{"compound": "Ag1 Au3 Cu2", "space_group": "P4/mmm, No. 123", "method": "MACE-MPA-0 (machine-learned potential)", "formation energy from the elements [eV per atom]": -0.05}
{"compound": "Ba4 Ca1 Sb4 Sc3", "space_group": "I-42m, No. 121", "method": "GGA-PBEsol", "formation energy from the elements [eV per atom]": -0.80}
{"compound": "VGe2", "space_group": "I4/mmm", "method": "r²SCAN", "formation energy from the elements [eV per atom]": -0.09}
{"compound": "Ba2 O6 Sn1 Zr1", "space_group": "Fm-3m, No. 225", "method": "GGA-PBEsol", "formation energy from the elements [eV per atom]": -2.91}
{"compound": "In2 N6 Sc3 Y1", "space_group": "P3m1, No. 156", "method": "r²SCAN", "formation energy from the elements [eV per atom]": -1.37}
{"compound": "Ca1 Cd1 Cu4", "space_group": "F-43m, No. 216", "method": "GGA-PBEsol", "formation energy from the elements [eV per atom]": -0.14}
{"compound": "Au1 Lu3 Ni2", "space_group": "P4/mmm, No. 123", "method": "LDA", "remark": "doubtful: it includes the strain energy of another functional's geometry", "formation energy from the elements [eV per atom]": -0.59}
{"compound": "MgCdSi2As4", "space_group": "I-4", "method": "LDA", "formation energy from the elements [eV per atom]": -0.20}
{"compound": "La5 O12 Si2", "space_group": "C2/m, No. 12", "method": "BEEF-vdW", "remark": "doubtful: it includes the strain energy of another functional's geometry", "formation energy from the elements [eV per atom]": -3.14}
{"compound": "Br6 Pb1 Pd1", "space_group": "R-3m, No. 166", "method": "r²SCAN", "formation energy from the elements [eV per atom]": -0.69}
{"compound": "Br1 I4 In1 K4", "space_group": "Cm, No. 8", "method": "WC", "remark": "doubtful: it includes the strain energy of another functional's geometry", "formation energy from the elements [eV per atom]": -1.43}
{"compound": "Ga2AlBN4", "space_group": "P3m1", "method": "PET-OMat-S (machine-learned potential)", "formation energy from the elements [eV per atom]": -0.67}
{"compound": "C1 Ti1 Zr2", "space_group": "P-6m2, No. 187", "method": "r2SCAN+SOC", "formation energy from the elements [eV per atom]": -0.51}
{"compound": "Cd2Zn2STeSe2", "space_group": "Amm2", "method": "GGA-PBEsol", "formation energy from the elements [eV per atom]": -0.55}
{"compound": "Ga1 Mo1 Rh6", "space_group": "P4/mmm, No. 123", "method": "PET-OMAD-S (machine-learned potential)", "formation energy from the elements [eV per atom]": -0.34}
{"compound": "Be1 S2 Zn1", "space_group": "I-42d, No. 122", "method": "PET-OMAD-S (machine-learned potential)", "formation energy from the elements [eV per atom]": -0.96}
{"compound": "Ca1 La3", "space_group": "P-6m2, No. 187", "method": "GGA-PBEsol", "formation energy from the elements [eV per atom]": 0.05}
{"compound": "Pt1 S3 Te1 Zr1", "space_group": "P3m1, No. 156", "method": "HSE06+D3(BJ)", "formation energy from the elements [eV per atom]": -1.12}
{"compound": "Ba1 Ni2 Pt3", "space_group": "P6/mmm, No. 191", "method": "HSE", "formation energy from the elements [eV per atom]": -0.42}
{"compound": "Al1 Ga4 N5", "space_group": "I-4, No. 82", "method": "HSE", "remark": "doubtful: it includes the strain energy of another functional's geometry", "formation energy from the elements [eV per atom]": -0.74}
{"compound": "Mo2 Ni1 Pt1", "space_group": "Pmmm, No. 47", "method": "LDA", "formation energy from the elements [eV per atom]": -0.18}
{"compound": "Sr3Bi2Se6", "space_group": "R-3m", "method": "r2SCAN+rVV10", "formation energy from the elements [eV per atom]": -1.48}
{"compound": "Nb1 Ru2 Zr1", "space_group": "P4/mmm, No. 123", "method": "GGA-PBEsol", "formation energy from the elements [eV per atom]": -0.39}
{"compound": "Au2 La1 Ti1 Zn1", "space_group": "I-4m2, No. 119", "method": "SevenNet-l3i5 (machine-learned potential)", "formation energy from the elements [eV per atom]": -0.55}
{"compound": "Ag2 Cd1 S4 Sn1", "space_group": "Pm, No. 6", "method": "r2SCAN+rVV10", "formation energy from the elements [eV per atom]": -0.43, "measured": "Ag2 Cd1 S4 Sn1 (phase not stated): formation enthalpy -383.3 kJ/mol (298 K)"}
{"compound": "Ag1 Cl7 Rb2", "space_group": "I4/mmm, No. 139", "method": "PET-MAD-S 1.6+D3(BJ) (machine-learned potential)", "formation energy from the elements [eV per atom]": -1.17}
{"compound": "C3 Ge2 Si3 Sn4", "space_group": "Cm, No. 8", "method": "PET-OMat-S (machine-learned potential)", "formation energy from the elements [eV per atom]": 0.63}
{"compound": "Ga1 N1 Sr1", "space_group": "P4/nmm, No. 129", "method": "RPA@r2SCAN", "formation energy from the elements [eV per atom]": -0.67}
{"compound": "Pd2 Si1", "space_group": "Immm, No. 71", "method": "PET-OMat-S (machine-learned potential)", "formation energy from the elements [eV per atom]": -0.53, "measured": "Pd2 Si1 (P-62m): formation enthalpy -240 kJ/mol (298 K)"}
{"compound": "Al3 As3 In2 P2", "space_group": "R3m, No. 160", "method": "LDA", "remark": "doubtful: it includes the strain energy of another functional's geometry", "formation energy from the elements [eV per atom]": -0.37}
{"compound": "C4 La4 O3 S1", "space_group": "Cm, No. 8", "method": "LDA", "remark": "doubtful: it includes the strain energy of another functional's geometry", "formation energy from the elements [eV per atom]": -1.69}
{"compound": "Cs1 K1 Na1 P1", "space_group": "P-3m1, No. 164", "method": "r2SCAN+D3(BJ)", "remark": "doubtful: it includes the strain energy of another functional's geometry", "formation energy from the elements [eV per atom]": -0.40}